DFT results

Formula & Case & Theory & Minimum Li–N interatomic distance in charge state +2 [angstrom] & Magnitude of the Li displacement from its lattice site for defect charge +2 [angstrom] & Minimum Li–N interatomic distance in charge state +1 [angstrom] & Magnitude of the Li displacement from its lattice site for defect charge +1 [angstrom] & Minimum Li–N interatomic distance in charge state -4 [angstrom] & Magnitude of the Li displacement from its lattice site for defect charge -4 [angstrom] \\
\hline
orthorhombic tantalum(V) nitride & lithium replacing tantalum, Wyckoff 4c, CN = 6 (N), d_avg = 2.08 Å & r2SCAN & 2.00 & 0.60 & 2.07 & 0.38 & 2.08 & 0.03 \\